DFT results

Q: What does r2SCAN give for Ir2CuB in Cmcm (slab: large) (remark: +0.69 eV on another face)?
A: The r²SCAN relative adsorption energy ΔΔE_ads(H<sub>2</sub>O − NH<sub>3</sub>) is 0.25 eV.